Within HSE06 hybrid DFT, Ga on Si's site next to P on Si's site in alpha-quartz SiO2 (P3221) (charge -1, spin 1/2, about C1 symmetry, nucleus: O with 1 Si at 1.61 Å and 1 P at 1.69 Å, 1.69 Å from the atom with the most spin) (remark: this charge is never the stable one) is found to have an integrated p spin density inside the atomic PAW sphere of 0.127 electrons.
Within HSE06 hybrid DFT, a titanium interstitial defect (Ti(i)) in baddeleyite-type HfO2 (charge -1, spin 1/2, about C1 symmetry, nucleus: O with 4 Hf at 2.10 to 2.25 Å, 3.24 Å from the atom with the most spin) is found to have an integrated p spin density inside the atomic PAW sphere of 0.014 electrons.